DFT results

Calculations on the (V_O + Si_Hf) complex in o-hafnium oxide in Pca2_1 (charge -3, spin 1/2, on the O site with 3 Hf at a mean 2.10 Å, about C1 symmetry, nucleus: Hf with 6 O at 2.08 to 2.76 Å and 1 Si at 2.59 Å, 2.59 Å from the atom with the most spin) with PBEsol on HSE06 geometries (remark: the electron may be partly the host's own) yield a ∫(ρ↑ − ρ↓) dV over the atom's Voronoi cell of 0.214 electrons.
Calculations on the (Sc_Si + P_C) complex in 4H-silicon carbide (4H polytype, charge +1, spin 1/2, on the quasi-cubic site of C and the quasi-cubic site of Si, about Cs symmetry, nucleus: Si with 4 C at 1.84 to 1.94 Å, 1.91 Å from the atom with the most spin) with DD-PBE0 on HSE06 geometries yield a ∫(ρ↑ − ρ↓) dV over the atom's Voronoi cell of 0.005 electrons.
Calculations on the (Ga_Si + Al_Si) complex in quartz (silica) in P3_221 (charge -1, spin 1/2, about C1 symmetry, nucleus: Si with 4 O at 1.58 to 1.62 Å, 3.91 Å from the atom with the most spin) with r2SCAN on HSE06 geometries yield a ∫(ρ↑ − ρ↓) dV over the atom's Voronoi cell of 0.000 electrons.
Calculations on the (Zr_La + Hf_La) complex in A-lanthanum oxide (charge +1, spin 1/2, about Cs symmetry, nucleus: O with 1 Zr at 2.07 Å and 3 La at 2.40 to 2.44 Å, 2.07 Å from the atom with the most spin, mean of 2 alike) with r2SCAN on HSE06 geometries (remark: this charge is never the stable one) yield a ∫(ρ↑ − ρ↓) dV over the atom's Voronoi cell of 0.065 electrons.
Calculations on the (F_i + Te_Si) complex in diamond cubic silicon in Fd-3m (charge 0, spin 1/2, about C3v symmetry, nucleus: Si with 4 Si at 2.36 Å, 4.49 Å from the atom with the most spin, mean of 3 alike) with r2SCAN on HSE06 geometries (remark: the cell is far too small for this state; sensitive to the k-mesh) yield a ∫(ρ↑ − ρ↓) dV over the atom's Voronoi cell of 0.004 electrons.
With HSE06 hybrid DFT, we obtain for Ti_i in zinc-blende gallium arsenide (charge +2, spin 1, about C3v symmetry, nucleus: Ga with 4 As at 2.44 to 2.46 Å, 6.21 Å from the atom with the most spin, mean of 3 alike) a ∫(ρ↑ − ρ↓) dV over the atom's Voronoi cell of 0.001 electrons and a p-projected spin magnetization within the atom's PAW sphere of 0.001 electrons.
Calculations on Fe on Hf's site in HfZrO4 in Pc (polar orthorhombic phase, Hf and Zr in alternate (001) planes, charge +1, spin 5/2, about C1 symmetry, nucleus: Zr with 7 O at 2.03 to 2.25 Å, 3.31 Å from the atom with the most spin) with r2SCAN on HSE06 geometries (remark: a lower, rearranged state exists) yield a ∫(ρ↑ − ρ↓) dV over the atom's Voronoi cell of 0.004 electrons.